DFT results

[DFT-PBEsol] Ba2 In1 Mg3 (R-3m, rhombohedral): mean density of states in a window of roughly ±0.2 eV centred on E_F = 0.832 states/eV per atom, G_Hill = 16.14 GPa, isotropic Young's modulus in the Voigt–Reuss–Hill (VRH) scheme = 40.37 GPa, stiffness matrix element C11 = 49.59 GPa, stiffness matrix element C12 = 17.56 GPa, stiffness matrix element C13 = 14.90 GPa
[r2SCAN+SOC] Ag1 La1 Te1 (P4/nmm, tetragonal): mean density of states in a window of roughly ±0.2 eV centred on E_F = 0.226 states/eV per atom
[DFT (LDA)] ScTaAl4 (F-43m): mean density of states in a window of roughly ±0.2 eV centred on E_F = 0.281 states/eV per atom
[rSCAN] CoN (F-43m), -4.5% uniaxial strain along [110]: mean density of states in a window of roughly ±0.2 eV centred on E_F = 0.677 states/eV per atom, average band velocity magnitude at E_F = 5.145 10⁵ m/s